Calculated properties

DFT-r2SCAN predicts that the Σ7(321)[-111] symmetric tilt GB of CsCl-type NiAl with Co replacing Ni (number of solute atoms per unit GB area = 1.09 nm⁻²) (remark: not checked against measurements) has a segregation energy at the most favorable site relative to the corresponding bulk NiAl site, negative if segregating of -0.05 eV.